DFT results

Q: What does WC give for YBiMo2N6 (C2/c) (remark: doubtful: it includes the strain energy of another functional's geometry)?
A: The alloy formation enthalpy from the C2/c parent compounds YMoN3 and BiMoN3 is -10.47 meV per atom.